Simulation summary

r²SCAN+rVV10 gives a surface O atom (bonded to Si, and to Ir of the adsorbate; 0.4 Å below the adsorbate-free surface's top heavy atom) beside the adsorbed product of the step O-H* + Ir(MeCp)(chd) → O-Ir(chd)* + MeCpH (chd = 1,3-cyclohexadiene) on hydroxylated α-cristobalite SiO$_{2}$(101) (single silanols, 4.9 OH/nm²) (adsorption density 0.61 nm⁻²) (remark: the product may have lower forms) an interatomic distance between bonded O and Si atoms of 1.62 Å and a bond length between surface O and adsorbate Ir of 1.92 Å.